crystal & space group & system & method & remark & result \\
\hline
Si3N4 & P31c & α-Si3N4-type structure, in tension along [10-10], other stresses relaxed & r2SCAN & - & Cauchy stress at 15% tensile strain 51.2 GPa; Cauchy stress at 17.5% tensile strain 55.0 GPa; Cauchy stress at 18.8% tensile strain 54.4 GPa \\
O at the Σ19 symmetric tilt grain boundary of bcc W with boundary plane (116) and tilt axis [1$\bar{1}$0] & - & 0.62 nm² per solute atom & r2SCAN & not checked against measurements; the host has moments that may be an artifact & interstitial-solute surface segregation energy, bulk W reference, as-cleaved solute position (negative for favorable segregation) -5.03 eV \\
single Mn adatom on the Nb(100) surface & - & - & PBEsol & the same calculation in r2SCAN+rVV10 missed its lab check on metal adatoms; functionals disagree on its spin & adsorption energy referenced to the isolated gas-phase atom (negative if bound) -4.534 eV \\
α-cristobalite SiO$_{2}$(101) with a single-silanol density of 4.9 nm⁻² & - & band of the umbrella of CH3 bonded to N (mixed with the antisymmetric deformation of CH3 bonded to N; 6 modes per cell) at the reacting site after the step Zr-O-H* + Hf(NMe2)4 → Zr-O-Hf(NMe2)3* + HNMe2 (earlier: ZrCl4 binds at O-H and loses Cl as HCl, then H2O replaces the grafted group's Cl with OH, releasing HCl (three times)), 1.6 nm² supercell & r²SCAN+rVV10 & such values missed their lab check in r2SCAN+rVV10; the product may have lower forms & minimum harmonic wavenumber among the band's modes 1420 cm⁻¹; ν̃_harm of the band's highest-wavenumber component 1456 cm⁻¹ \\
4H-carborundum & P6$_{3}$mc & pair made of Al on the Si site and Si on the C site, most stable configuration of each charge state & r2SCAN & the pair may not be bound; not checked against measurements & Ω$_{rel}$ for q = -1 with E$_{F}$ at the valence-band maximum 18.8 Å^3; charge-state -1 relaxation volume, Fermi level pinned to the conduction band edge 18.4 Å^3; sensitivity of the defect formation energy to biaxial tensile strain in the (001) plane, charge state -1, electron chemical potential at the VBM -485 meV/%; first derivative of the defect formation energy with respect to tensile strain, [100] uniaxial stress, q = -1, Fermi level pinned at the top of the valence band -194 meV/% \\
zinc-blende gallium monophosphide & F$\bar{4}$3m & Cu on the Ga site, charge 0, spin 1, about C3v symmetry, nucleus: P with 4 Ga at 2.36 to 2.37 Å, 5.98 Å from the atom with the most spin, mean of 3 alike & PBEsol on HSE06 geometries & sensitive to the k-mesh & net unpaired spin inside the atomic Voronoi polyhedron 0.021 electrons \\
isolated Co adatom on Ru(0001) with 25% Mg in the top layer & - & - & transition-state theory on PBEsol & not checked against measurements; the added element's arrangement is assumed & hop frequency per pathway in the easiest direction at 25 °C 4.6e-12 s⁻¹; hop frequency per pathway in the easiest direction at 100 °C 3.2e-07 s⁻¹; hop frequency per pathway in the easiest direction at 250 °C 0.10 s⁻¹; hop frequency per pathway in the easiest direction at 400 °C 120 s⁻¹ \\
reaction Mo(CH2CHCH2)Cp(CO)2* → Mo(cyclo[CCHCHCHCH])(CH2CHCH2)(CO)2* + H* on Mo(321) precovered with 1.8 (Cp) per nm² & - & 1.67 nm² surface supercell & harmonic transition-state theory on RPBE//rev-vdW-DF2 & may be too fast, as any rise to the separated fragments isn't counted & decadic logarithm of the reactive sticking coefficient at 300 °C in the absence of blocking by the layer -4.1 \\
Si$_{4}$O$_{5}$N$_{2}$ layer on the (001) surface of silicon & - & added F atom (bonded to 1 Si at 1.60 Å; 0.3 Å into the amorphous Si4O5N2 from the interface) at a Si dangling bond (backed by three Si, a model of the Pb1 centre) with added F (charge 0; 0.4 Å into the Si from the interface) in a stack & HSE06 & one small model of the interface & F IAO charge (ground state) -0.53 e \\
HfO2 & Pca21 & Al on Hf's site next to Ta on Hf's site, charge +1, spin 1/2, about C1 symmetry, nucleus: Ta with 7 O at 1.93 to 2.26 Å, part of the defect, 4.19 Å from the atom with the most spin & PBEsol on HSE06 geometries & transition-metal guests' couplings missed their lab check; the electron may be partly the host's own; the isotropic part lacks core polarization & anisotropic hf constant b(¹⁸¹Ta) (defined by A∥ = a + 2b) 0.46 MHz \\
perovskite-type BaZrO$_{3}$ with 1 Zn on the Zr sublattice and 1 vacancy on the O sublattice per 8 formula units & - & lowest-energy config. found, stress = 0, SG Cm, pseudocubic a ≤ b ≤ c & PBEsol & not checked against measurements; includes local shifts around the defects & average polar displacement of Zr along a 0.004 Å; site-averaged Zr polar displacement δ$_{b}$ 0.004 Å; c component of the average Zr polar displacement 0.049 Å \\
Zr(CH3C(CH2)CH3)Cl3 adsorbed on Al-terminated D023-ZrAl3(110) & - & - & optB88-vdW//rev-vdW-DF2 & the same calculation in rev-vdW-DF2 missed its lab check & formation energy ΔE$_{f}$ with respect to solid zirconium and gaseous CH$_{4}$, HCl and H$_{2}$ -3.98 eV \\
product adduct in the gas-phase ligand-exchange reaction of Hf(CH$_{3}$O)$_{4}$ with SiH$_{2}$Cl$_{2}$ to give Hf(CH$_{3}$O)$_{3}$Cl and SiH$_{2}$ClOCH$_{3}$ & - & S = 0 & PBE0-D3(BJ)//ωB97X-D3(BJ) & not checked against measurements & ΔH(298 K) relative to separated reactants -123.2 kJ/mol \\
a-Ga$_{2}$O$_{3}$ & - & O atom (neighbours Ga at 1.84 Å (which has 4 O), Ga at 1.86 Å (4 O), Ga at 1.89 Å (4 O); 3.93 Å from the defect) at an O vacancy holding one H (charge 0; as H on metal; the missing O was bonded to 3 Ga; nearest metals Ga at 1.5 Å, Ga at 2.0 Å, Ga at 3.0 Å, Ga at 3.2 Å and Ga at 3.3 Å) & r2SCAN & not checked against measurements; a learned potential made the glass; this form is never the stable one in HSE06 & ¹⁷O isotropic hfcc -81.0 MHz; principal value of A(¹⁷O) with the smallest magnitude -67.0 MHz; ¹⁷O hyperfine principal value (intermediate in magnitude) -67.0 MHz; principal value of A(¹⁷O) with the largest magnitude -110 MHz \\
hydrogen-passivated Ge(100)-2×1 surface with one hydrogen atom on each dimer atom & - & etch step (*Ge)2(*GeH)Ge• + CCl4(g) → (*Ge)2(*GeH)GeCl + CCl3(g) (the dangling bond taking Cl from CCl4), 1.28 nm² supercell & transition-state theory on rev-vdW-DF2//r²SCAN+rVV10 & r2SCAN+rVV10 missed its lab check on barriers; semilocal DFT tends to lower or remove radicals' barriers & common logarithm of the rate in s⁻¹ per empty site for crossing the barrier from the gas at 1 Torr and 600 °C 3.9 \\
hydroxylated m-ZrO$_{2}$(001) slab with 7.5 bridge-bonded OH per nm² of surface & - & N atom (in C9H24N3Zr; bonded to 2 C and Zr, and to Zr of the surface) of the adsorbed product of the step O-H* + Zr(NEtMe)4 → O-Zr(NEtMe)3* + HNEtMe, surface coverage 0.93 nm⁻² & r²SCAN ΔSCF on r²SCAN+rVV10 geometries & not checked against measurements; the product may have lower forms & N 1s binding energy shift relative to N bonded to 2 C and Zr in gas-phase TEMAZ -0.07 eV; initial-state part of the N 1s shift (relative to N bonded to 2 C and Zr in gaseous Zr(NEtMe)4) 0.90 eV; final-state (screening) part of the N 1s shift (relative to N bonded to 2 C and Zr in gaseous Zr(NEtMe)4) -0.97 eV \\
Si(100)-(2×1), with one H on each dimer atom, then modified (H replaced by I: 6.8 per nm²) & - & recoil ejection of SiI from the surface, kick along the outward normal to the group SiI as a whole, which has 3 Si-Si bonds to the surface and whose Si lies 2.45 Å below the highest atom, 1.18 nm² cell at 0 K, one trajectory after a recoil of 27.43 eV, the departing fragment being the kicked atoms with any ligands that hung on them, less any that have broken away & r²SCAN molecular dynamics & - & F$_{restore}$ on the departing fragment, t = 9.01 fs 3.14 eV/Å; F$_{restore}$ on the departing fragment, t = 18.32 fs 4.27 eV/Å; F$_{restore}$ on the departing fragment, t = 27.76 fs 2.69 eV/Å; F$_{restore}$ on the departing fragment, t = 37.35 fs 1.76 eV/Å; F$_{restore}$ on the departing fragment, t = 47.11 fs 1.53 eV/Å; F$_{restore}$ on the departing fragment, t = 57.09 fs 1.49 eV/Å \\
the reaction HCOOH* → HCOO* + H* on Rh(111) precovered with 1.3 hfac per nm² & - & 1.57 nm² cell, hfac: hexafluoroacetylacetonate & r²SCAN+rVV10//rev-vdW-DF2 & not checked against measurements; the slab's lower magnetic state isn't used & reaction energy relative to isolated adsorbed species, without coadsorbate interactions -0.70 eV \\
CpRh(C4H6) + CH$_{3}$OH gas-phase protolysis to Rh(CH$_{2}$CHCHCH$_{2}$)(CH$_{3}$O) + CpH & - & - & PW6B95-D3(BJ)//ωB97X-D3(BJ) & the same calculation in ωB97M-V missed its lab check on transition metals' reaction enthalpies & enthalpy of reaction at 298 K 180.2 kJ/mol \\
wurtzite gallium mononitride & P6$_{3}$mc & pair made of Mg on the Ga site and the Be interstitial, most stable configuration of each charge state & HSE06 & not checked against measurements & hydrostatic strain-induced shift in formation energy for charge state q = +1 at ΔV/V = -1.5%, with E$_{F}$ at the valence band maximum 139 meV; hydrostatic strain-induced shift in formation energy for charge state q = +1 at ΔV/V = +1.5%, with E$_{F}$ at the valence band maximum -137 meV; ΔE$_{form}$ (-2% biaxial strain, (001) plane, q = +1, E$_{F}$ at VBM) 209 meV; ΔE$_{form}$ (+2% biaxial strain, (001) plane, q = +1, E$_{F}$ at VBM) -87 meV; strain-induced shift in formation energy for the lowest-energy defect orientation, uniaxial stress along [100], -1% strain, q = +1, E$_{F}$ = E$_{VBM}$ 56 meV; strain-induced shift in formation energy for the lowest-energy defect orientation, uniaxial stress along [100], +1% strain, q = +1, E$_{F}$ = E$_{VBM}$ -10 meV \\
aqueous reaction of water with the SiO$_{2}$ model cluster Si(OSiH$_{3}$)$_{2}$(OH)-OH that breaks the Si–O bond & - & associative route in pure H₂O, 3 explicit waters in addition to the reactants & PBE0-D3(BJ)/SMD//B3LYP-D4 & this method missed its lab check; in ωB97M-V/SMD it lies below a neighboring minimum, so is no barrier from that side & TS2 free energy vs. free reactants (2 H transfers, 25 °C) 80.7 kJ/mol; ΔG(separated reactants → H-transfer TS3) at 25 °C 74.4 kJ/mol; relative Gibbs energy of TS4 (Si-O bond breaking, 25 °C, separated reactants set to zero) 54.0 kJ/mol \\
Al2SbAs & P-4m2 & C on Al's site, an ordered alloy & HSE06 & this method missed its lab check & maximum stable charge state, q$_{max}$ 1 e; lower limit of the stable charge states -1 e \\
elementary step SiCl$_{4}$* → SiCl$_{3}$* + Cl* on tetragonal WSi$_{2}$(112) (Si termination) with N(CH$_{3}$)$_{2}$ pre-adsorbed at 4.0 per nm² & - & 1.24 nm² surface supercell & optB88-vdW//rev-vdW-DF2 & the same calculation in rev-vdW-DF2 missed its lab check on clean surfaces' barriers; the barrier may be too low, as DFT didn't follow the whole path & forward barrier E$_{a}$,fwd, referenced to the adsorbed reactant 0.80 eV; saddle-point energy with respect to the gaseous reactant 0.28 eV \\
one sulfur atom on free-standing single-layer hexagonal BN containing a single boron vacancy & - & permeation TS & r²SCAN+rVV10 & - & frozen-sheet ν̃_harm of the highest guest mode 578 cm⁻¹; 2nd largest harmonic wavenumber from the guest-only partial Hessian (sheet frozen) 532 cm⁻¹; 3rd highest normal-mode wavenumber of the guest with the substrate frozen, imaginary modes negative -424 cm⁻¹ \\